Crystal  Space group  Case  Theory  Remark  Result  experimental value
Sn3PO4F3  No. 146  +1.6% axial strain along [1-100] at fixed cross-section  DFT (PBE)  -  mean NN distance 1.865 Å; shortest F nearest-neighbour distance 2.117 Å; longest F–X distance (X = first-shell neighbor) 2.335 Å  -
Na6Cl5Br  No. 65  biaxially strained by -1% in the (010) plane  DFT (PBE)  -  minimum optical phonon frequency ω_min at the Γ point (imaginary modes negative) 61.03 cm-1; one-third of the trace of the high-frequency dielectric tensor 2.555; directionally averaged long-wavelength refractive index 1.598  -
PdFePtNi  No. 47  -  DFT-LDA  -  calculated band-gap energy 0.0 eV  -
ZnSe  -  biaxially strained by +0.5% in the (001) plane  DFT (PBE)  doubtful  average in-plane stress (tensile positive) 0.363 GPa  -
ordered ZrSn0.5Si0.5O4  No. 47  -  SevenNet-0 (machine-learned potential)  -  minimum optical phonon frequency ω_min at the Γ point (imaginary modes negative) -197.9 cm-1  -
cubic BaTiO3  No. 221  biaxially strained by -1.5% in the (001) plane  GW (G0W0@PBE)  -  calculated direct gap Eg,dir 3.209 eV  unstrained BaTiO3 (Pm-3m): band gap = 3.41 eV (thermal gap from high-temperature equilibrium conductivity (above 600 C), conductivity minimum vs PO2)
Ta5VC4  No. 164  -  LAK  doubtful: it includes the strain energy of another functional's geometry  formation energy -0.3 eV/atom  -
ordered In0.5Al0.5P  No. 115  biaxially strained by +0.5% in the (001) plane  GFN1-xTB (tight binding)  -  volume per atom 24 Å^3/atom  -
MnSeTe  P21/c  -  DFT (PBEsol)  -  magnetic moment 0.3 μB per atom  -
TlBiI4  No. 65  -  GW (G0W0@PBE)  -  calculated direct gap Eg,dir 1.708 eV  -
TaVO5  No. 11  biaxially strained by +1.2% in the (001) plane  PBE+D3(BJ)  -  longest O–X distance (X = first-shell neighbor) 2.086 Å; perpendicular strain ε⊥ along the (001) normal -1.210 %  -
LaNi2Si3  No. 191  biaxially strained by +0.8% in the (0001) plane  DFT (PBE)  -  density of states within about 0.2 eV of the Fermi energy 0.473 states/eV per atom  -